DFT results

compound, space group, case, functional, remark, result
a single Nb adatom at an A step (with a square microfacet) of Os(0001), -, -, transition-state theory on r²SCAN+rVV10, this method missed its lab check on barriers, terrace site-to-site jump frequency per path at 25 °C 1200 s⁻¹; terrace site-to-site jump frequency per path at 100 °C 94000 s⁻¹; terrace site-to-site jump frequency per path at 250 °C 1.3e+07 s⁻¹; terrace site-to-site jump frequency per path at 400 °C 2e+08 s⁻¹
Si2N2O-covered Si(001), -, N atom (bonded to 3 Si at 1.69 to 1.75 Å; 2.9 Å from the defect's centre; 3.6 Å into the amorphous Si2N2O from the interface) at an N vacancy (charge +1; 4.6 Å into the amorphous Si2N2O from the interface) in a stack, PBEsol ΔSCF on HSE06 geometries, atoms' shifts narrowly missed their lab check; one small model of the interface, N 1s BE shift vs. the same atom without the defect 0.87 eV; ΔEB^initial(N 1s) vs. the same atom without the defect 0.85 eV; final-state (screening) contribution to the N 1s binding energy shift relative to the same atom in the defect-free structure 0.02 eV
non-crystalline In–Ga–Zn oxide with [In]:[Ga]:[Zn] = 4:2:3, -, "O atom (bonded to 2 In and 1 Zn; 2.87 Å from the defect) at an O vacancy holding one H (charge -1; as H on metal; the missing O was bonded to 2 In and 2 Zn; nearest metals In at 1.7 Å, In at 2.1 Å, Zn at 2.3 Å, Zn at 2.3 Å and In at 3.2 Å)", r²SCAN, "such values missed their lab check; a learned potential made the glass; metals trap two of the electrons, and in HSE06 such forms are almost never as stable as charge +1", C_Q (e²qQ/h) of ¹⁷O 5.57 MHz; asymmetry ηQ of the quadrupole coupling tensor 0.42
"Y- and Mo-codoped o-Hf0.5Zr0.5O2 (Pca2₁), Y at 12.5% and Mo at 6.25% of the cation sublattice", -, "unstressed, one Hf13Zr13Y4Mo2O64 SQS, uniform polarization inversion, polar → tetragonal → reversed polar", HSE06 on r²SCAN+rVV10 geometries, the tetragonal structure is distorted, computed energy gap (at the transition state) 3.3 eV
α-aluminum oxide, -, "Y_Al–Zr_Al complex, most favourable atomic arrangement for each defect charge", r²SCAN, the supercell may bias an open shell's anisotropy; not checked against measurements, "dΔE_f/dε for (001) in-plane biaxial strain (positive in tension), q = -1, εF = 0 at the VBM -833 meV/%; rate of change of the formation energy with uniaxial-stress tensile strain along [100], q = -1, Fermi energy at the valence band edge, lowest value over orientations -336 meV/%; upper limit over orientations of the formation energy vs. tensile strain slope, uniaxial stress along [100], charge -1, Fermi energy at the valence band edge -271 meV/%"
Mo vacancy near the amorphous HfO2/monolayer MoS2 interface, -, "3.0 Å inside the 1L-MoS2 from interface 1, site with 6 bonds to S", HSE06+D3(BJ), one site in one model; the carrier is trapped on other atoms nearby; this method missed its lab check, "isotropic HFCC (95Mo) of the atom with the largest spin population, charge state +3 33.0 MHz"
reaction HI* → H* + I* on Rh(111) precovered with 1.9 (MeCp) per nm², -, cell cross-section 1.57 nm^2, RPBE//rev-vdW-DF2, "a bond is so stretched that an adsorbate may be little more than its pieces; includes a transfer of charge that depends on the cell, and is probably overstated; the saddle is mainly another motion than the bond's breaking", activation energy (Ea) relative to the adsorbed reactant state 0.15 eV
GaAlAs2 (P-4m2) with C on 12.5% of the Al sites (1.4×10²¹ cm⁻³), -, "ordered alloy, periodic array of neutral dopants, at the undoped r2SCAN lattice, no spin-orbit coupling", TASK on r²SCAN geometries, not checked against measurements, "v_doped/v_undoped (conduction band velocity, supercell folding corrected, at the filling level for one electron per dopant) 0.92; unfolded conduction-band spectral weight at the Fermi level expected for one electron per dopant 69 %; C-projected weight of the conduction band at the EF expected for one electron per dopant 8.6 %; percentage contribution of the replaced atom to the undoped conduction band, at the level it would fill to if each dopant gave one electron 1.0 %"
wurtzite ZnO(10-10) bearing 11.9 F per nm² after fluorination, -, "Cl atom (bonded to 2 Zn of the surface) of reacted AlCl3 (split into AlCl2 (on F and O) and Cl (on Zn)), adsorbate coverage of 0.75 per nm²", r²SCAN ΔSCF on r²SCAN+rVV10 geometries, "its lab check passed, but had no case like this; the surface is metastable, as it has a lower form; other products may be lower", "Cl 2p3/2 BE (vs. E_vac of the adsorbate-free surface, one-point calibration to experiment) 205.59 eV"
4H-SiC, P63mc, "Gd on C's site, 4H polytype, quasi-cubic (k) C site, charge +2, 1 unpaired electron, Gd relaxed off the site", r²SCAN, -, interatomic distance between Gd and the closest of the silicon atoms neighboring it or its unrelaxed position 2.37 Å; Gd–Si stretching force constant for the nearest Si among the neighbors of Gd and of its initial site 15.7 eV/Å²; d(Gd–Si) for the 2nd closest Si neighboring Gd or its starting site 2.38 Å; Gd–Si bond-stretching force constant k (2nd closest Si among the neighbours of Gd and of its original site) 18.2 eV/Å²; distance r(Gd–C) to the 2 nearest C atoms adjacent to Gd or to its site before relaxation 2.48 Å; Gd–C bond-stretching force constant k (2 closest C among the neighbours of Gd and of its original site) 5.6 eV/Å²
pristine C54 TiSi2(001), -, "surface Ti atom (bonded to 7 Si, and to F of the adsorbate; level with the adsorbate-free surface's top heavy atom) beside reacted SF4 (split into S (on Si and Ti), 3 × F (on Ti) and F (on Si and Ti)), adsorbate coverage of 0.64 per nm²", r²SCAN ΔSCF on r²SCAN+rVV10 geometries, "its lab check passed, but had no case like this; the thin slab distorts; the surface is metastable, as it has a lower form; its calibration, in a metal, may not carry over; other products may be lower", Ti 2p3/2 core-level binding energy relative to EF (calibrated against one experimental peak) 453.87 eV
reaction Ru(chd)(CO)3* → Ru(chd)(CO)2* + CO* on Al-terminated RuAl(100) precovered with 1.9 CH3CH(CH2)CH3 per nm², -, "1.61 nm² cell, chd: 1,3-cyclohexadiene", harmonic transition-state theory on optB88-vdW//rev-vdW-DF2, "the same calculation in rev-vdW-DF2 missed its lab check on clean surfaces' barriers; DFT didn't follow the whole path; may be too fast, as any rise to the separated fragments isn't counted", log10 kf(200 °C) in s⁻¹ 8.2; log10 kf(300 °C) in s⁻¹ 8.9; log10 kf(400 °C) in s⁻¹ 9.4